DFT results

With r2SCAN meta-GGA, we obtain for PdPt₂Be₃ (P3̄m1) a colour CIELAB (L*) of 77, a colour CIELAB (a*) of 2, a colour CIELAB (b*) of 6 and a colour CIELAB (C*) of 6.

Calculations on Sc₃BSe₆ (Cmc2₁) with r2SCAN meta-GGA yield an electron mass (along a) of 0.42 m_e, an electron mass (along b) of 1.9 m_e and an electron mass (along c) of 3.4 m_e.